Simulation summary

We ran PBE+D3(BJ) on ordered ReS1.5Te0.5 (P3m1, No. 156) and found that its magnetization M is 0.1 μB/atom.